crystal, space group, system, method, ⟨d(Si–O)⟩ over 3 O neighbors of the defect Si [angstrom]
monoclinic HfO2, P21/c, "Lu on Hf's site next to Si on Hf's site, charge -1, C1 symmetry", RPBE at r2SCAN's lattice, 1.673